When a neutral Ti vacancy (V<sub>Ti</sub>) (site 1 of 2) in Ti<sub>2</sub>SrBaO<sub>6</sub> [Cm] (30 atoms/cell) is calculated with revPBE, the cell spin magnetic moment is 4 Bohr magnetons and the max. atomic spin moment m<sub>s</sub> is 0.688 Bohr magnetons.

When a substitutional Zn impurity at the Li site (Zn<sub>Li</sub>) (site 2 of 2) in AgNaLi<sub>2</sub>S<sub>2</sub> [P-4m2] (1 out of 8) is calculated with PBE (remark: doubtful), the cell spin magnetic moment is 0.074 Bohr magnetons and the max. atomic spin moment m<sub>s</sub> is 0.016 Bohr magnetons.

We ran LDA on a neutral H vacancy (V<sub>H</sub>) (site 1 of 2) in LiH<sub>2</sub>N [C2] (32 atoms/cell) and found that its cell spin magnetic moment is 1 Bohr magnetons and its max. atomic spin moment m<sub>s</sub> is 0.284 Bohr magnetons.

When a substitutional Si impurity at the Sc site (Si<sub>Sc</sub>) in Al<sub>2</sub>ScN<sub>3</sub> [P6<sub>3</sub>mc] (1 out of 6) is calculated with r²SCAN (remark: doubtful: the moment doesn't fit the electron count, so bands are partly filled on this k-mesh), the cell spin magnetic moment is 0.840 Bohr magnetons and the max. atomic spin moment m<sub>s</sub> is 0.137 Bohr magnetons.

We ran LDA on a neutral In vacancy in Y2InN3 [Immm] (30-atom cell) (remark: doubtful: the moment doesn't fit the electron count, so bands are partly filled on this k-mesh) and found that its cell spin magnetic moment is 1.964 Bohr magnetons and its max. atomic spin moment m<sub>s</sub> is 0.201 Bohr magnetons.

We ran LDA on a neutral As vacancy (4-fold site) in CsRb4Ca2As3 [I4/mmm] (30-atom cell) (remark: doubtful: a missing or small moment may come from starting with too little spin, or none) and found that its cell spin magnetic moment is 0.000 Bohr magnetons and its max. atomic spin moment m<sub>s</sub> is 0.000 Bohr magnetons.

When a neutral F vacancy (V<sub>F</sub>) in perovskite MgKF<sub>3</sub> [Pm-3m] (40 atoms/cell) is calculated with AM05 (remark: doubtful: a missing or small moment may come from starting with too little spin, or none), the cell spin magnetic moment is 0.000 Bohr magnetons and the max. atomic spin moment m<sub>s</sub> is 0.000 Bohr magnetons.

When a neutral P vacancy (V<sub>P</sub>) in zinc-blende InP (32 atoms/cell) is calculated with RPBE (remark: doubtful), the cell spin magnetic moment is 0.311 Bohr magnetons and the max. atomic spin moment m<sub>s</sub> is 0.040 Bohr magnetons.